| compound | symmetry | method | result |
|---|---|---|---|
| scandium vanadium cobalt antimonide (ScVCo2Sb2) | Pmn2_1, No. 31 | r2SCAN meta-GGA | largest longitudinal e 1.44 C/m²; largest longitudinal d 9.9 pC/N; largest shear d 17.8 pC/N; size of hydrostatic d 1.6 pC/N; largest longitudinal g 34.3 mV m/N; largest thickness coupling k2 3.2 % |
| Hf1 P2 S6 | R3, No. 146 | r²SCAN+rVV10 and r²SCAN | largest longitudinal e 0.06 C/m²; largest longitudinal d 1.5 pC/N; largest shear d 2.9 pC/N; size of hydrostatic d 0.0 pC/N; largest longitudinal g 17.0 mV m/N; largest thickness coupling k2 0.1 % |
| B2 K3 O12 Ta3 | P-62m, No. 189 | r2SCAN meta-GGA | largest longitudinal e 0.36 C/m²; largest longitudinal d 1.7 pC/N; largest shear d 3.5 pC/N; size of hydrostatic d 0.0 pC/N; largest longitudinal g 9.6 mV m/N; largest thickness coupling k2 0.2 % |
| barium lanthanum sulfide (BaLa2S4) | I-42d, No. 122 | r²SCAN+rVV10 and r²SCAN | largest longitudinal e 0.38 C/m²; largest longitudinal d 6.5 pC/N; largest shear d 11.5 pC/N; size of hydrostatic d 0.0 pC/N; largest longitudinal g 36.1 mV m/N; largest thickness coupling k2 0.8 % |
| indium gallium nitride (InGa2N3) | Cc, No. 9 | r2SCAN meta-GGA | largest longitudinal e 0.57 C/m²; largest longitudinal d 2.3 pC/N; largest shear d 4.0 pC/N; size of hydrostatic d 0.2 pC/N; largest longitudinal g 22.1 mV m/N; largest thickness coupling k2 1.0 % |
| calcium monocarboaluminate (Ca4Al2(CO3)(OH)12·5H2O) | - | r²SCAN+rVV10 and r²SCAN | largest longitudinal e 0.09 C/m²; largest longitudinal d 2.4 pC/N; size of hydrostatic d 1.8 pC/N; largest longitudinal g 46.9 mV m/N; largest thickness coupling k2 0.2 %; largest shear thickness coupling k2 0.7 % |
| Mg3 S1 Se2 | Cc, No. 9 | r²SCAN+rVV10 and r²SCAN | largest longitudinal e 0.32 C/m²; largest longitudinal d 5.8 pC/N; largest shear d 10.0 pC/N; size of hydrostatic d 0.0 pC/N; largest longitudinal g 95.6 mV m/N; largest thickness coupling k2 1.9 % |
| Ag2 Cd1 Se1 Si1 Te3 | Cm, No. 8 | r²SCAN+rVV10 and r²SCAN | largest longitudinal e 0.20 C/m²; largest longitudinal d 5.2 pC/N; largest shear d 8.0 pC/N; size of hydrostatic d 0.6 pC/N; largest longitudinal g 50.9 mV m/N; largest thickness coupling k2 0.6 % |